First-principles data

Crystal, Space group, Functional, Result
strontium calcium zinc silicide SrCaZnSi₃, "Fmmm, #69", r2SCAN meta-GGA, absorption of a small sphere in water (400 to 700 nm) 11 μm²/μm³; absorption of a small sphere in water (700 to 1350 nm) 11 μm²/μm³
strontium palladium silver arsenide SrPdAgAs₂, "P4/nmm, #129", r2SCAN meta-GGA, volume 21 Å³/atom
NiSbF, Pmn21, r2SCAN meta-GGA, "electrons per atom (filled shells, Ni 3d) 8.6; band centre from the Fermi level (filled shells, Ni 3d) -2.30 eV; electrons per atom (filled shells, Sb 5s) 1.8; band centre from the Fermi level (filled shells, Sb 5s) -9.51 eV; electrons per atom (filled shells, Sb 5p) 3.3; band centre from the Fermi level (filled shells, Sb 5p) -3.41 eV"
intermetallic La₃Co₄Zn₂, "C2/m, #12", r2SCAN meta-GGA, largest spin moment within a sphere 1.59 μB
C11H14O3S2, P21, r2SCAN+rVV10, "electrons per atom (filled shells, S 3p) 2.8; band centre from the valence band top (filled shells, S 3p) -4.06 eV"
ScHf2Si2, P4/mbm, r2SCAN meta-GGA, wavelength (dip in reflectance) 660 nm; reflectance (dip in reflectance) 47 %
HfGa, Cmcm, r2SCAN meta-GGA, shear modulus 81.8 GPa; Young's modulus 204 GPa; Poisson ratio 0.24; density 11.2 g/cm³; hydrostatic bulk modulus 132 GPa; universal anisotropy index 0.89
Cs₃AmSb₂O₆, "P3̄m1, #164", r2SCAN meta-GGA, "electrons per atom (filled shells, Cs 5p) 5.9; band centre from the valence band top (filled shells, Cs 5p) -8.76 eV; electrons per atom (filled shells, Am 6d) 1.3; band centre from the valence band top (filled shells, Am 6d) -4.31 eV; electrons per atom (filled shells, Am 5f) 6.2; band centre from the valence band top (filled shells, Am 5f) -0.62 eV"